Calculated properties

compound  symmetry  case  theory  remark  [ρ(B) − ρ(0)]/ρ(0) (orbital, B ⊥ J, mean of three axes, Bλ = 100 T nm) [%]  [ρ(B) − ρ(0)]/ρ(0) (orbital, B ⊥ J, mean of three axes, Bλ = 1000 T nm) [%]  orbital LMR at B × MFP = 100 T nm (mean of three axes) [%]  orbital LMR at B × MFP = 1000 T nm (mean of three axes) [%]
Bi2 Tl1  P6/mmm  after r2SCAN structural relaxation  r²SCAN + Boltzmann transport with a constant mean free path  not checked against measurements; without dispersion, so weakly bound layers or chains may lie too far apart; the lattice has imaginary phonons at 295 K in one or more functionals  1.8  36  0.56  8.5
B1 Li1 Pt3  P-62m  after r2SCAN structural relaxation  LAK + Boltzmann transport with a constant mean free path  not checked against measurements  2.5  62  1.2  26
K  Im-3m  after r2SCAN structural relaxation  HSE06 + Boltzmann transport with a constant mean free path  not checked against measurements  0.00  0.001  0.00  0.00
marcasite-type NiAs2  -  after r2SCAN structural relaxation, unit cell with c < a < b  HSE06 + Boltzmann transport with a constant mean free path  not checked against measurements  0.93  33  0.42  12
MgZn2-type YRe2  -  after r2SCAN structural relaxation  r²SCAN + Boltzmann transport with a constant mean free path  not checked against measurements  2.2  51  0.89  11
Mo1 Si1 Zr1  Pnma  crystal structure from r2SCAN, cell edges b, a, c in order of increasing length  HSE06 + Boltzmann transport with a constant mean free path  not checked against measurements  3.2  85  1.3  26
Ir3 Zr5  P63/mcm  after r2SCAN structural relaxation  LAK + Boltzmann transport with a constant mean free path  not checked against measurements  5.3  97  2.7  32
Ba1 In2  Imma  r2SCAN-optimized geometry with lattice parameters a < b < c  r²SCAN+SOC + Boltzmann transport with a constant mean free path  not checked against measurements  4.0  140  1.9  32
B1 Be4  P4/nmm  after r2SCAN structural relaxation  r²SCAN + Boltzmann transport with a constant mean free path  not checked against measurements  0.24  12  0.088  4.5
Al1 Li2 Pd1  F-43m  after r2SCAN structural relaxation  HSE06 + Boltzmann transport with a constant mean free path  not checked against measurements  0.46  18  0.17  5.9
B2 Mo3  P4/mbm  after r2SCAN structural relaxation  PBEsol + Boltzmann transport with a constant mean free path  not checked against measurements  1.8  33  0.73  12
Ca3Au4  R-3  r2SCAN structure  r²SCAN+SOC + Boltzmann transport with a constant mean free path  not checked against measurements  3.5  90  1.7  33
In3 Zr1  I4/mmm  after r2SCAN structural relaxation  r²SCAN + Boltzmann transport with a constant mean free path  not checked against measurements  1.6  48  1.0  26
Nb2CS2  R-3m  r2SCAN structure  r²SCAN + Boltzmann transport with a constant mean free path  not checked against measurements; without dispersion, so weakly bound layers or chains may lie too far apart  1.5  53  0.75  21
Cu2 La1 Mg1  P63/mmc  after r2SCAN structural relaxation  HSE06 + Boltzmann transport with a constant mean free path  not checked against measurements  1.2  31  0.51  12
N1 Ni2 W3  P4132  after r2SCAN structural relaxation  PBEsol + Boltzmann transport with a constant mean free path  not checked against measurements  2.4  64  1.7  26
Ga1 Lu1 Pt1  Pnma  crystal structure from r2SCAN, cell edges b, a, c in order of increasing length  PBEsol + Boltzmann transport with a constant mean free path  not checked against measurements  2.4  51  1.1  18
Cu3Au-type Mg3In  -  after r2SCAN structural relaxation  r²SCAN + Boltzmann transport with a constant mean free path  not checked against measurements  2.4  48  1.7  29
TlCu2Te2  I4/mmm  r2SCAN structure  HSE06 + Boltzmann transport with a constant mean free path  not checked against measurements  1.1  43  0.79  26
Y2MgGe2  P4/mbm  r2SCAN structure  r²SCAN + Boltzmann transport with a constant mean free path  not checked against measurements  2.3  64  1.0  18
Ga1 Hf2 Sb3  P-4m2  after r2SCAN structural relaxation  PBEsol + Boltzmann transport with a constant mean free path  not checked against measurements  1.1  49  0.37  12
Ni1 P1 Zr2  P21/m  crystal structure from r2SCAN, cell edges b, a, c in order of increasing length  HSE06 + Boltzmann transport with a constant mean free path  not checked against measurements  1.6  39  0.67  18
cubic Laves phase Au2Pb  -  after r2SCAN structural relaxation  PBEsol + Boltzmann transport with a constant mean free path  not checked against measurements  9.4  260  2.9  21
CaCu5-type SrPt5  -  after r2SCAN structural relaxation  HSE06 + Boltzmann transport with a constant mean free path  not checked against measurements  2.5  50  1.0  12
antiperovskite La3AlN  Pm-3m  r2SCAN structure  HSE06 + Boltzmann transport with a constant mean free path  not checked against measurements; without dispersion, so weakly bound layers or chains may lie too far apart  1.0  19  0.33  3.0
C1 In1 La3  Pm-3m  after r2SCAN structural relaxation  HSE06 + Boltzmann transport with a constant mean free path  not checked against measurements  6.6  130  3.3  24
Ge1 Os1 Ti1  Ima2  after r2SCAN structural relaxation, unit cell with c < a < b  PBEsol + Boltzmann transport with a constant mean free path  not checked against measurements  1.8  56  0.48  11
In2 Ir1 Li1  Fm-3m  after r2SCAN structural relaxation  PBEsol + Boltzmann transport with a constant mean free path  not checked against measurements  0.39  15  0.33  11
half-Heusler LiInSn  F-43m  r2SCAN structure  r²SCAN+SOC + Boltzmann transport with a constant mean free path  not checked against measurements; its Fermi surface is small, so slight doping could change this greatly  5.6  260  4.5  96
Cd3 Lu1  Cmcm  after r2SCAN structural relaxation, unit cell with c < a < b  r²SCAN + Boltzmann transport with a constant mean free path  not checked against measurements  2.4  51  0.95  16
WAlB  Cmcm  r2SCAN structure, axes c < a < b  PBEsol + Boltzmann transport with a constant mean free path  not checked against measurements  2.6  71  1.2  22
Hf2 Hg1  I4/mmm  after r2SCAN structural relaxation  LAK + Boltzmann transport with a constant mean free path  not checked against measurements; the lattice has imaginary phonons at 295 K in one or more functionals  0.86  33  0.22  7.7